DFT results

Within PBEsol+DMFT at 600 K with J = 0.2 eV and a fixed double counting, paramagnetic, cubic Fe3Nb3C (space group Fd-3m, No. 227) (j: 0.2, double counting: fixed, bands: pbesol, kelvin: 600) is found to have a gap in the paramagnetic DMFT spectral function of 0.0 eV, a DMFT quasiparticle mass enhancement m*/m_b of 1.34, a linear specific-heat coefficient γ (DMFT, per f.u.) of 21.1 mJ/(mol K²), a largest screened local moment along one axis from paramagnetic DMFT of 0.26 μ_B and a largest single-axis instantaneous local moment from dynamical mean-field theory of 1.64 μ_B.